Within r2SCAN, Mg3Pd2Sn in P4/mmm is found to have a plasma frequency of 6.95 eV, a rms Fermi velocity of 9.99 ×10⁵ m/s, a resistivity times mean free path of 11.5 ×10⁻¹⁶ Ω m², a lowest plasma frequency of 6.45 eV, a highest plasma frequency of 7.19 eV and a resistivity times mean free path along best axis of 10.6 ×10⁻¹⁶ Ω m².
Within r2SCAN, La3Au in Pnma is found to have a states at the Fermi level of 0.91 per eV per atom.